InP, arsenic replacing indium, net charge +1, spin state S = 1/2, defect symmetry ~Td; DD-PBE0 on HSE06 geometries; integrated spin density summed over all As sites: 0.06 electrons; integrated spin density summed over all In sites: 0.11 electrons; integrated spin density summed over all P sites: 0.83 electrons
GaAs, complex formed by silicon replacing gallium and hydrogen at an interstitial site, spin-1/2 defect with charge +1 in a roughly C_3v configuration; DD-PBE0 on HSE06 geometries (remark: this charge is never the stable one); integrated spin density summed over all As sites: 0.62 electrons; integrated spin density summed over all Ga sites: 0.11 electrons; integrated spin density summed over all H sites: 0.13 electrons; integrated spin density summed over all Si sites: 0.13 electrons